First-principles data

Formula & Space group & System & Theory & Calculated smallest direct gap [eV] \\
\hline
KHBr2 & P63/mmc & (11-20) surface, 10.2 Å film & PBEsol & 4.559 \\